Computed values

Crystal & Symmetry & Case & Method & Result \\
\hline
TiSn$_2$Se$_6$ & No. 12 & constrained to the ZrSn$_2$Se$_6$ lattice & r2SCAN+D3(BJ) & avg. NN distance r$_{NN}$ 2.651 Å; mean distance between the titanium site and the 6 closest atoms 2.611 Å \\
WMoRuPt & No. 47 & constrained to the NbMoRuPt lattice & DFT-HSE06 & average DOS within approximately ±0.2 eV of the Fermi level 0.429 states/eV per atom; mean Fermi velocity ⟨v$_F$⟩ 7.120 10⁵ m/s \\